Computed values

Ru(0001) with 1 ML of H in fcc sites, C atom (in C5H9N2, which has no bond to the surface; bonded to H, C and N; one of 2 alike) of reacted 1,3-dimethylimidazol-2-ylidene (turned into C5H9N2 (with H from the slab, with no bond to the surface)), at a coverage of 0.99/nm²
functional: r2SCAN ΔSCF on r2SCAN+rVV10 geometries
remark: not checked against measurements; other products may be lower; the hole is probably overscreened in this small cell; a charge-transfer final state, so the main line may lie higher
core-level C 1s binding-energy shift (relative to C bonded to H, C and N in gaseous IMe, after adding the adsorbate-free surface's work function): 0.63 eV
final-state (screening) part of the C 1s shift (relative to C bonded to H, C and N in gaseous IMe, after adding the adsorbate-free surface's work function): -2.55 eV

dried amorphous SiO2, with strained, exposed Si and 1.4 free OH per nm², C atom (in C4H8O; bonded to 2 H and 2 C; one of 2 alike) of reacted butanal (inserted into a surface Si-O bond), coverage 0.69 per nm²
functional: HSE06 ΔSCF on r2SCAN+rVV10 geometries
remark: not checked against measurements; one small patch, and a learned potential made the glass; the surface is metastable, as it has a lower form; other products may be lower
core-level C 1s binding-energy shift (relative to C bonded to 2 H and 2 C in gaseous butanal, 1.52 and 1.52 Å from its heavy neighbours): -0.57 eV

bare α-Al2O3(0001), C atom (bonded to 3 H and Al, and to Al of the surface; one of 3 alike) of intact adsorbed AlMe3, coverage 0.73 per nm²
functional: HSE06 ΔSCF on r2SCAN+rVV10 geometries
remark: not checked against measurements; at best metastable, as a reacted form is lower
C 1s core-level shift with respect to C bound to 3 H and Al in gaseous TMA: 0.12 eV

Mo(110)-(2×1) with 0.5 ML of O in threefold hollow sites, C atom (in C8H10O2Ru; bonded to 2 H, C and Ru; one of 2 alike) of reacted tricarbonyl(2,3-dimethylbutadiene)ruthenium (split into C8H10O2Ru (on Mo and O) and CO (on Mo)), at a coverage of 0.89/nm²
functional: r2SCAN ΔSCF on r2SCAN+rVV10 geometries
remark: not checked against measurements; other products may be lower
core-level C 1s binding-energy shift (relative to C bonded to 2 H, C and Ru in gaseous Ru(dmbd)(CO)3, after adding the adsorbate-free surface's work function): -0.87 eV
initial-state part of the C 1s shift (relative to C bonded to 2 H, C and Ru in gaseous Ru(dmbd)(CO)3, after adding the adsorbate-free surface's work function): 1.33 eV
final-state (screening) part of the C 1s shift (relative to C bonded to 2 H, C and Ru in gaseous Ru(dmbd)(CO)3, after adding the adsorbate-free surface's work function): -2.20 eV

baddeleyite-type HfO2, carbon interstitial defect, charge +2, atom: C with 2 O at 1.32 to 1.34 Å and 2 Hf at 2.35 to 2.62 Å, part of the defect
functional: PBEsol ΔSCF on r2SCAN geometries
remark: such values missed their lab check; less sure, as charge may have moved towards the hole
C 1s binding energy minus that of interstitial carbon in charge state +4: -3.43 eV